Compound & Symmetry & Method & Result \\
\hline
MgHfSi & P6₃/mmc & GGA-PBEsol & electronic density of states near the Fermi level (within about 0.2 eV) 0.665 states/eV per atom; G_VRH 56.28 GPa; E_VRH 143.9 GPa; elastic modulus C11 166.7 GPa; elastic modulus C12 85.99 GPa; elastic modulus C13 68.84 GPa \\
NbPtS₂Se₂ & P3m1 & PBE+D3(BJ) & electronic density of states near the Fermi level (within about 0.2 eV) 0.510 states/eV per atom \\